Calculations on the reaction Zr-O + H2S → Zr-SH + H-O of one molecule with one Zr-O bond in non-crystalline ZrO2 (at one 2.23 Å bond picked for a low transition state, with the attacked Zr bonded to 6 O, and the leaving O to 4 Zr at angles of 96°, 100° and 121° to the bond, at the transition state) with r2SCAN+rVV10 (remark: a learned potential made the glass; other bonds change too; the attacked bond doesn't fully break) yield a net atomic charge on the attacked Zr (Bader) of 2.60 e, a Bader charge of the leaving oxygen of -1.33 e, a QTAIM charge of the molecule's S atom of -0.40 e and a Bader effective charge of the H atom that undergoes transfer of 0.28 e.